Q: What does PBEsol give for spherocobaltite (CoCO3)?
A: The highest spin magnetic moment among all atomic sites is 2.442 μB.

In the lab, unstrained CoCl2 (rhombohedral, R-3m) shows an ordered moment of 3.1 μB (for Co, neutron diffraction).
Q: What does PBE+rVV10L give for CdCl2-type CoCl2 (+0.8% [11-20] uniaxial strain)?
A: The highest spin magnetic moment among all atomic sites is 2.523 μB.

Q: What does r²SCAN0 give for orthorhombic Cr3LiO8 [Pnnm] (+2% [001] uniaxial strain) (remark: not the ground state)?
A: The highest spin magnetic moment among all atomic sites is 2.432 μB.

Measurements on MnK2F4 (I4/mmm) find an ordered moment of 4.5 μB (tetragonal, for Mn, neutron diffraction).
Task: estimate the r²SCAN+rVV10 result for layered perovskite MnK2F4.
Answer: highest spin magnetic moment among all atomic sites 4.567 μB

Task: estimate the PBE result for orthorhombic MnNaK2As2 [Ibam].
Answer: highest spin magnetic moment among all atomic sites 3.690 μB

Q: What does PBEsol give for TlAgNiF4 [I4mm] (on the lattice of TlNaNiF4)?
A: The highest spin magnetic moment among all atomic sites is 1.682 μB.

Q: What does PBE give for tetragonal CoCuMg14O16 [P4/mmm] ((001)-plane biaxial strain: -3%)?
A: The highest spin magnetic moment among all atomic sites is 0.609 μB.

Task: estimate the r2SCAN result for orthorhombic VFe2ScO6 [Cmc21].
Answer: highest spin magnetic moment among all atomic sites 3.640 μB

Task: estimate the r2SCAN result for tetragonal NbCrO4 [I-4m2] ((110)-plane biaxial strain: -0.5%).
Answer: highest spin magnetic moment among all atomic sites 2.848 μB, strain-induced change in total energy 0.489 meV atom⁻¹ and average in-plane stress (tensile positive) -1.091 GPa

Task: estimate the r2SCAN result for tetragonal NiAlLa2O6 [P4/mmm] ((001)-plane biaxial strain: -1%) (remark: doubtful).
Answer: highest spin magnetic moment among all atomic sites 0.475 μB

Task: estimate the PBEsol result for tetragonal CoK2F4 [I4/mmm] (lattice fixed to that of K2MnF4).
Answer: highest spin magnetic moment among all atomic sites 2.579 μB

Task: estimate the r2SCAN result for monoclinic CoCsSi3O8 [C2].
Answer: highest spin magnetic moment among all atomic sites 3.040 μB

In the lab, MnS (α, Fm-3m) shows an ordered moment of 5 μB (for Mn, low temperature, neutron diffraction).
Q: What does LDA give for hexagonal MnS [P63/mmc]?
A: The highest spin magnetic moment among all atomic sites is 4.235 μB.

Q: What does PBE+U give for tetragonal In2Ni5Co4Eu [P4/mbm]?
A: The highest spin magnetic moment among all atomic sites is 6.710 μB.

Q: What does PBE+U give for monoclinic FeCs2P2O7 [Cc]?
A: The highest spin magnetic moment among all atomic sites is 3.740 μB.

Task: estimate the PBE result for Mn2AsCl [P4mm] (-1.2% biaxial strain in the (001) plane).
Answer: highest spin magnetic moment among all atomic sites 3.978 μB